aluminum monophosphide (AlP) [F-43m, cubic], Shockley partial of 30° character, Burgers vector 1/6⟨112⟩, line along ⟨110⟩, glide plane (111), core structure: glide set, with its core atoms paired along the line, dipole array with cores 19 Å apart
functional: HSE06 on r2SCAN geometries
remark: this method missed its lab check
energy of the highest occupied state above the bulk valence band maximum, taken over both cores, for a bulk band gap of 2.28 eV: 1.08 eV
lowest empty electronic level of the two cores, referenced to the bulk Ev (Eg,bulk = 2.28 eV): 2.33 eV

carborundum (SiC) [F-43m, cubic], positive Frank partial dislocation, b = 1/3⟨111⟩, line direction ⟨110⟩, stacking fault on (111), lowest-energy core structure found, dislocation dipole array with core separation 15 Å
functional: dielectric-dependent r2SCAN hybrid on r2SCAN geometries
remark: the same calculation in HSE06 missed its lab check; the cell has little or no gap, so it may not be converged; an electronic state is unsure
energy of the highest occupied state above the bulk valence band maximum, taken over both cores, for a bulk band gap of 2.6 eV: 2.33 eV
lowest empty electronic level of the two cores, referenced to the bulk Ev (Eg,bulk = 2.6 eV): 2.65 eV